DFT results

With DD-RSH-CAM, we obtain for Ca on Ti's site in rhombohedral BaTiO3 (R3m) a distance from the Ca atom to its nearest neighbour, O (charge 0) of 2.22 Å, a displacement of the Ca atom from the lattice site (charge 0) of 0.16 Å, a distance from the Ca atom to its nearest neighbour, O (charge -2) of 2.24 Å and a displacement of the Ca atom from the lattice site (charge -2) of 0.14 Å.